{"formula": "unsupported (011) nanosheet comprising 3 cationic layers of orthorhombic Pca21-HfO2", "case": "polar axis c, bare, faces named by its polarization as cut", "xc": "HSE06 on r2SCAN+rVV10 geometries", "remark": "not checked against measurements; the film left that phase as it relaxed, and what it became depends on the search", "surface excess energy per unit area relative to the parent crystal, averaged over both sides [J m⁻²]": 1.404, "energy with respect to the bulk monoclinic (P21/c) phase [meV per cation]": 1157.5, "E_vac at the face with positive polarisation charge referenced to E_vac at the face with negative polarisation charge [eV]": -1.57}